Calculated properties

Compound	Space group	Functional	Remark	E_form [eV atom⁻¹]	measured
Li6Sr4TaNbN8	C2	rev-vdW-DF2	doubtful: it includes the strain energy of another functional's geometry	-1.04	-
InYZn	#189	mBEEF	doubtful: it includes the strain energy of another functional's geometry	-0.55	-
ordered Rb0.5Li0.5O3	#12	MACE-MPA-0 (machine-learned potential)	doubtful: it relaxed to a cell whose proportions differ from the given one's by over 8%	-0.79	-
Co2WSi3	#115	SCAN	doubtful: it includes the strain energy of another functional's geometry	-0.33	-
K2BaPb2Te4	#12	PET-OMat-S (machine-learned potential)	-	-0.89	-
ditantalum silicide	#140	DFT-r2SCAN	-	-0.60	formation enthalpy -0.444 eV/atom (298 K)
Ta4Cr2C3	#156	DFT-HSE06	-	-0.22	-
La2Ni3ZnSb4	#115	PET-OMat-S (machine-learned potential)	-	-0.63	-